At the HSE06 hybrid DFT level, V2Au [C2/m] shows a mean atomic volume of 14.5 A^3/atom.

According to SevenNet-0 (machine-learned potential), BaAg2SnSe3Te [P1, #1] has a lowest zone-center optical phonon frequency (negative if imaginary) of 20.66 cm⁻¹.

According to HSE06 hybrid DFT, B6NP4As [P3m1, #156] (at 2.5 GPa) has a theoretical energy gap of 1.11 eV.

According to BEEF-vdW, LiScZrCoCu2Al3 [Pm, #6] has a mean atomic volume of 16.0 A^3/atom.

According to DFT (PBEsol), Ni6AgAuZn4 [I4/mmm, #139] has a lowest zone-center optical phonon frequency (negative if imaginary) of 96.52 cm⁻¹.

According to DFT (PBEsol), R-niobium(V) oxide [C2/m, #12] (-2% biaxial strain in the (010) plane) has an electron effective mass of 0.52 m_e. As measured, Nb2O5 (α) has an electron mass of 4 m_e (oxygen-deficient, n-type, Seebeck effect).

According to r2SCAN+D3(BJ), As4SO7 [P-1, #2] has a theoretical energy gap of 3.31 eV.

According to r2SCAN meta-GGA, Ti2Te [P63/mmc] has an elastic constant C33 of 218.7 GPa, an elastic constant C44 of 76.09 GPa, a Hill-averaged Poisson ratio of 0.255, a v_L (polycrystal) of 5.343 km s⁻¹, a transverse wave speed c_T in a polycrystalline solid of 3.064 km s⁻¹ and a Θ_D (elastic) of 372.3 K.

At the MACE-MPA-0 (machine-learned potential) level, GdBi2O4Cl [P4/mmm, #123] (-3% biaxial strain in the (001) plane, other dimensions held) (remark: without LO-TO splitting) shows an ω_max(Γ) of 547 cm⁻¹.

According to r2SCAN+D3(BJ), ScIn2S4 [R-3m] has a mean atomic volume of 24.0 A^3/atom.

At the GW (G0W0 from PBE) level, NaScO2 [R-3m, #166] shows a theoretical lowest direct bandgap of 3.284 eV.

At the r2SCAN meta-GGA level, In5AlP5As [P3m1, #156] (on the lattice of Ga5AlP5As) shows a theoretical energy gap of 0.99 eV.

At the DFT (PBEsol) level, Cs2NpI6 [Fm-3m] shows a net spin moment of 0.33 μB/atom.

At the r2SCAN meta-GGA level, Pd5PbGe [P4/mmm, #123] shows a heat of formation of -0.42 eV atom⁻¹.

At the HSE06 hybrid DFT level, Cd2Hg4Se3S3 [P1, #1] (+2% biaxial strain in the (010) plane) shows a mean atomic volume of 28.2 A^3/atom.

According to HSE06 hybrid DFT, ZnPbTi4N2 [P-6m2] (+1.6% biaxial strain in the (0001) plane, other dimensions held) has a theoretical energy gap of 0.00 eV.

According to r2SCAN meta-GGA, V3NbCo2 [P4/mmm, #123] (remark: doubtful; without LO-TO splitting) has an ω_max(Γ) of 303 cm⁻¹.

According to PET-MAD-S 1.6+D3(BJ) (machine-learned potential), BrI [Cmcm, #63] has a mean atomic volume of 36.3 A^3/atom.

At the HSE06+D3 level, C8H4As2 [P2_1/c, #14] (at 4 GPa) shows a mean atomic volume of 11.8 A^3/atom.

According to DFT (PBEsol), Mg3Cd2ZnS6 [P3m1, #156] has an elastic constant C13 of 44.60 GPa, an elastic constant C33 of 97.56 GPa, an elastic constant C44 of 16.81 GPa, a Hill-averaged Poisson ratio of 0.360, a v_L (polycrystal) of 5.064 km s⁻¹ and a transverse wave speed c_T in a polycrystalline solid of 2.371 km s⁻¹.

At the MGGAC level, Ti4PtGa [I422, #97] (+2.4% biaxial strain in the (110) plane, other dimensions held) shows a DOS within ~0.2 eV of E_F of 1.301 states/eV per atom.

At the DFT (PBEsol) level, ZnSiO3 [Amm2] shows a lowest zone-center optical phonon frequency (negative if imaginary) of 74.81 cm⁻¹, a mean high-frequency relative permittivity of 2.903 and a zero-frequency electronic refractive index (directional average) of 1.704. In experiments on ZnSiO3 (amorphous), the refractive index is 1.65 (at 589 nm).

According to AM05, Zr2AgAuHg4 [Amm2, #38] (remark: doubtful: it includes the strain energy of another functional's geometry) has a heat of formation of -0.36 eV atom⁻¹.

According to r2SCAN meta-GGA, LaYbH2O4 [Pm, #6] (-0.8% biaxial strain in the (100) plane) has a mean atomic volume of 11.6 A^3/atom.

At the DFT (PBEsol) level, alpha-PbO2-type SnO2 [Pbcn] (-1.2% uniaxial strain along [001]) shows a median optical transition energy E_med of 8.265 eV, a strain energy per atom of 1.241 meV/atom and an axial stress under uniaxial loading (tensile positive) of -2.604 GPa.

According to DFT (PBEsol), Ag3TeO3F3 [R3, #146] has a heat of formation of -0.89 eV atom⁻¹.

According to r2SCAN meta-GGA, Cs2Sb2TeSe3 [P1, #1] has a heat of formation of -0.78 eV atom⁻¹.

According to r2SCAN+D3(BJ), C26H20N2O4Te4 [C2/c, #15] has a heat of formation of -0.08 eV atom⁻¹.

According to HISS, Ag2CdPbS3Te [Cm, #8] (remark: doubtful) has a theoretical energy gap of 0.68 eV.

According to DFT (PBEsol), YSc4N5 [R-3m, #166] (+2% uniaxial strain along [1-100], other dimensions held) has a strain energy per atom of 5.548 meV/atom and an axial stress under uniaxial loading (tensile positive) of 7.662 GPa.

At the MS-B86bl level, Mo3Sb [Pm-3n, #223] shows a theoretical energy gap of 0.00 eV.

According to DFT-LDA, ZnAt2 [I-42d, #122] (remark: doubtful: it relaxed to a cell whose proportions differ from the given one's by over 8%) has a mean atomic volume of 37.4 A^3/atom.